TPSS gives CrIrTa<sub>2</sub> in P4/mmm, No. 123 (at p = 16 GPa) a density of states within about 0.2 eV of the Fermi level of 0.615 states/eV per atom and a mean Fermi velocity of 4.074 10⁵ m/s. N12 predicts that CoZr<sub>2</sub> in I4/mmm, No. 139 (at the lattice parameters of Ti<sub>2</sub>Co) has a density of states within about 0.2 eV of the Fermi level of 0.872 states/eV per atom and a mean Fermi velocity of 3.808 10⁵ m/s.